{"formula": "CsN3·H2O", "sg": "Pnma", "xc": "r²SCAN", "magnetic moment per atom [Bohr magnetons per atom]": 0.0}